{"formula": "SrAlSbO5", "sg": "#15", "xc": "r2SCAN meta-GGA", "calculated energy band gap [eV]": 3.66}
{"formula": "NiCuP", "sg": "#216", "xc": "HSE06 hybrid DFT", "calculated energy band gap [eV]": 0.00}
{"formula": "Ba2Ti2Fe2As4O", "sg": "I4/mmm", "xc": "HSE06 hybrid DFT", "calculated energy band gap [eV]": 0.00, "experimental value": "band gap 0 eV (a metal, no gap)"}
{"formula": "Rb2AcPuS4", "sg": "P2/m", "xc": "r²SCAN+rVV10", "calculated energy band gap [eV]": 0.75}
{"formula": "K2CrCl4", "sg": "P4/mmm", "xc": "HSE06 hybrid DFT", "calculated energy band gap [eV]": 4.74}
{"formula": "NaAc3Mn2O9", "sg": "#164", "xc": "HSE06 hybrid DFT", "calculated energy band gap [eV]": 3.96}
{"formula": "Mg2MnSbO6", "sg": "#1", "xc": "HSE06 hybrid DFT", "calculated energy band gap [eV]": 2.93}
{"formula": "C7H11NO4", "sg": "P21", "xc": "HSE06 hybrid DFT", "calculated energy band gap [eV]": 6.31}
{"formula": "K2Mn3(AsO4)3", "sg": "#15", "xc": "r²SCAN+U", "calculated energy band gap [eV]": 0.00}
{"formula": "Sr3Mn2AlO9", "sg": "#164", "xc": "HSE06 hybrid DFT", "calculated energy band gap [eV]": 0.00}
{"formula": "L12 Pt3Ag", "xc": "r2SCAN meta-GGA", "calculated energy band gap [eV]": 0.00}
{"formula": "Sr3Hf2VO9", "sg": "#12", "xc": "HSE06 hybrid DFT", "calculated energy band gap [eV]": 2.71}
{"formula": "K2BaGeO4", "sg": "#82", "xc": "HSE06 hybrid DFT", "calculated energy band gap [eV]": 4.50}
{"formula": "Cs4Zr3Se14", "sg": "#15", "xc": "HSE06 hybrid DFT", "calculated energy band gap [eV]": 2.29}
{"formula": "Cs2NpBr6", "sg": "#225", "xc": "r²SCAN+U", "calculated energy band gap [eV]": 2.24}
{"formula": "C14H26N2O12Zn", "sg": "#2", "xc": "HSE06 hybrid DFT", "calculated energy band gap [eV]": 4.22}